{"formula": "Mg₃Pd₇P₂", "sg": "Cmmm", "xc": "DFT (r2SCAN)", "density of states at the Fermi level [per eV per atom]": 0.35}
{"formula": "Fe4CoPd15", "sg": "P4/mmm", "xc": "DFT (r2SCAN)", "density of states at the Fermi level [per eV per atom]": 0.56}
{"formula": "Pd₇InP₂Te₂", "sg": "I4/mmm", "xc": "DFT (r2SCAN)", "density of states at the Fermi level [per eV per atom]": 0.26}
{"formula": "Mg₈Ni₂Pt", "sg": "C2/m", "xc": "DFT (r2SCAN)", "density of states at the Fermi level [per eV per atom]": 0.38}
{"formula": "Cu₂GaTe₂Se", "sg": "Cc", "xc": "r²SCAN+rVV10", "density of states at the Fermi level [per eV per atom]": 0.42}
{"formula": "ordered Cs₁.₅Na₀.₅US₃", "sg": "C2/m", "xc": "r²SCAN+rVV10", "density of states at the Fermi level [per eV per atom]": 0.16}
{"formula": "Zr3InS", "sg": "C2/m", "xc": "DFT (r2SCAN)", "density of states at the Fermi level [per eV per atom]": 0.48}
{"formula": "Pd₈InGa₂", "sg": "Immm", "xc": "DFT (r2SCAN)", "density of states at the Fermi level [per eV per atom]": 0.30}
{"formula": "LaNiRh2", "sg": "R-3m", "xc": "DFT (r2SCAN)", "density of states at the Fermi level [per eV per atom]": 0.64}
{"formula": "Y₄Zn₅Ge₆", "sg": "Cmc2₁", "xc": "DFT (r2SCAN)", "density of states at the Fermi level [per eV per atom]": 0.082}
{"formula": "HfZrCu2", "sg": "P4/mmm", "xc": "DFT (r2SCAN)", "density of states at the Fermi level [per eV per atom]": 0.62}
{"formula": "Hf₄Bi₃S", "sg": "Pmmn", "xc": "r²SCAN+rVV10", "density of states at the Fermi level [per eV per atom]": 0.39}
{"formula": "YSc₃Rh₄", "sg": "R3̄m", "xc": "DFT (r2SCAN)", "density of states at the Fermi level [per eV per atom]": 0.32}
{"formula": "SrAu2Sn2", "sg": "I4/mmm", "xc": "DFT (r2SCAN)", "density of states at the Fermi level [per eV per atom]": 0.39}
{"formula": "Y10Bi3Te3", "sg": "P-62m", "xc": "r²SCAN+rVV10", "density of states at the Fermi level [per eV per atom]": 0.46}
{"formula": "K₂CeUS₄", "sg": "P2/m", "xc": "r²SCAN+rVV10", "density of states at the Fermi level [per eV per atom]": 0.027}
{"formula": "ThRh2Ga", "sg": "P63/mmc", "xc": "DFT (r2SCAN)", "density of states at the Fermi level [per eV per atom]": 0.53}
{"formula": "YScCTe", "sg": "P6̄m2", "xc": "DFT (r2SCAN)", "density of states at the Fermi level [per eV per atom]": 0.14}
{"formula": "Sc₂ZrCo₂", "sg": "C2/c", "xc": "DFT (r2SCAN)", "density of states at the Fermi level [per eV per atom]": 0.80}
{"formula": "Ba₄AgN", "sg": "P2₁/c", "xc": "DFT (r2SCAN)", "density of states at the Fermi level [per eV per atom]": 0.54}
{"formula": "Ca₅Sn₃O", "sg": "I4/mcm", "xc": "DFT (r2SCAN)", "density of states at the Fermi level [per eV per atom]": 0.44}
{"formula": "BaPd₃Ag₂", "sg": "P6/mmm", "xc": "DFT (r2SCAN)", "density of states at the Fermi level [per eV per atom]": 0.33}
{"formula": "YAuGa₅", "sg": "P4/mmm", "xc": "DFT (r2SCAN)", "density of states at the Fermi level [per eV per atom]": 0.32}
{"formula": "Fe2P3Se", "sg": "Pm", "xc": "DFT (r2SCAN)", "density of states at the Fermi level [per eV per atom]": 0.16}